Simulation summary

LAK on r²SCAN geometries gives an O atom (bonded to 2 In and 2 Ga; 3.18 Å from the defect) at an O vacancy (charge 0; the missing O was bonded to 2 In and 1 Ga; nearest metals Ga at 1.1 Å, In at 2.0 Å, In at 3.0 Å, Zn at 3.2 Å and In at 3.6 Å) in a-InGaZnO4 model prepared by cooling at 270 K/ps (remark: such values missed their lab check; a learned potential made the glass; includes a lasting rearrangement of the glass) a ¹⁷O C_Q of 3.06 MHz.